Computed values

| crystal | case | method | remark | Bader net atomic charge of the reacting Mo at the saddle point [e] | Bader net atomic charge of the reacting O at the saddle point [e] | Bader net atomic charge of the reacting Hf at the saddle point [e] | Bader net atomic charge of the reacting N at the saddle point [e] |
|---|---|---|---|---|---|---|---|
| clean molybdenum (110) surface | reaction [C2H5O]* + Hf(NMe2)4 → NMe2* + [C2H5O]Hf(NMe2)3 (Hf(NMe2)4 = tetrakis(dimethylamido)hafnium) at a full inhibitor layer of ethanol (bound by EtOH → C2H5O* + ½ H2; 5.9 per nm²), less one molecule per cell,, 1.54 nm² supercell | r2SCAN+rVV10 | the reference layer relaxed to a lower form | 0.40 | -1.23 | 2.47 | -1.19 |